ωB97M-V with measured sublimation enthalpies predicts that the reaction Ru(EtCp)2(g) + 37/2 O2(g) → Ru(s) + 14 CO2(g) + 9 H2O(g) (remark: this method missed its lab check) has a ΔH_rxn(298 K) of -79.12 eV. ωB97M-V with measured sublimation enthalpies and rev-vdW-DF2's formation energy of the solid predicts that the reaction Ti(CH3)2Cp2(g) + 4 SiHCl3(g) + 4 H2(g) → TiSi2(s) + 2 SiCl4(g) + 6 C2H4(g) + 4 HCl(g) (remark: this method missed its lab check) has a ΔH_rxn(298 K) of 3.54 eV. ωB97M(2) with measured sublimation enthalpies gives the reaction IrH(PF3)4(g) + 1/4 CH3CH2I(g) → Ir(s) + 4 PF3(g) + 1/2 CH4(g) + 1/4 HI(g) (remark: the same calculation in ωB97M-V missed its lab check) a ΔH_rxn(298 K) of 2.77 eV. ωB97M-V with measured sublimation enthalpies gives the reaction MoI4(g) + 2 H2O(g) → Mo(s) + O2(g) + 4 HI(g) (remark: this method missed its lab check) a ΔH_rxn(298 K) of 4.58 eV. CCSD(T) with measured sublimation enthalpies gives the reaction Rh(C2H4)2Cp(g) + 9 O2(g) → Rh(s) + 9 CO2(g) + 13/2 H2(g) a ΔH_rxn(298 K) of -39.13 eV. ωB97M(2) with measured sublimation enthalpies and rev-vdW-DF2's formation energy of the solid predicts that the reaction MoOCl4(g) + 5 SiH3N(CH3)2(g) → MoSi2(s) + 5 CH3NCH2(g) + 2 SiCl2(g) + SiO(g) + 10 H2(g) (remark: the same calculation in ωB97M-V missed its lab check) has a ΔH_rxn(298 K) of 6.04 eV. ωB97M(2) with measured sublimation enthalpies and rev-vdW-DF2's formation energy of the solid gives the reaction NbBr5(g) + 13/4 SiH3N(CH3)2(g) → NbSi2(s) + 5/4 SiBr4(g) + 13/4 CH3NCH2(g) + 13/2 H2(g) (remark: the same calculation in ωB97M-V missed its lab check) a ΔH_rxn(298 K) of 1.68 eV. ωB97M-V with measured sublimation enthalpies and rev-vdW-DF2's formation energy of the solid predicts that the reaction Ni(CH2CHCH2)Cp(g) + SiH3N(CH3)2(g) → NiSi(s) + 8/5 CpH(g) + CH3NCH2(g) + 11/5 H2(g) (remark: this method missed its lab check) has a ΔH_rxn(298 K) of -0.64 eV.